Q: What does PBE give for K2BiNbO6 (space group Fm-3m) (at 2 GPa)?
A: The calculated smallest valence-to-conduction band gap at the same k-point is 0.392 eV.

Task: estimate the AM05 result for ZnCd3S4 (space group Cm) (+3% uniaxial strain along [001], other dimensions held).
Answer: calculated smallest valence-to-conduction band gap at the same k-point 1.232 eV